Calculated properties

Formula	System	Functional	Magnetic moment of the Mn solute [μB]
Mn at the Σ9 symmetric tilt GB in fcc Rh with boundary plane (221) and tilt axis [1$\bar{1}$0]	dopant on Rh site, 2.31 dopant atoms/nm²	LDA	2.88